Calculations on a (0001)-oriented surface of NiCo (R3̄m, No. 166) with r2SCAN yield a surface formation energy of 2.07 J m-2.
With r2SCAN, we obtain for Bi₂O₃ (R3, No. 146) a crystallographic density Dx of 9.15 g/cm3, an energy above the lowest-energy combination of other phases of 18 meV per atom and a cohesive energy of the solid of 3.88 eV per atom. As measured, Bi2O3 (P21/c) has a cohesive energy of 3.61 eV per atom (heats of formation). As measured, Bi2O3 (α (bismite), P21/c) has a density of 9.371 g/cm³ (298 K, X-ray density).
With r2SCAN, we obtain for In₂Nb₃C₂ (P3̄m1, No. 164) a shear modulus of 91 GPa and a Young's modulus (Y) of 228 GPa.
With r2SCAN, we obtain for GaBeSiN₃ (P2₁, No. 4) (remark: no self-trapped carrier was found) a self-trapping energy EST of a hole of 0.00 eV.
With r²SCAN+rVV10, we obtain for InZnI₃ (Pmma, No. 51) a formation energy of -0.58 eV per atom.
Calculations on W2Si3 (I4/mmm) with r2SCAN yield a formation energy of -0.06 eV per atom.
With r2SCAN, we obtain for Ir₂Cd₂O₇ (Fd3̄m, No. 227) a crystallographic density Dx of 9.24 g/cm3, an energy above the lowest-energy combination of other phases of -68 meV per atom, a cohesive energy of the solid of 4.34 eV per atom and a density of states at the Fermi energy of 0.45 per eV per atom.
With r²SCAN+rVV10, we obtain for HfSb₂ (I4/mcm, No. 140) a formation energy of -0.49 eV per atom.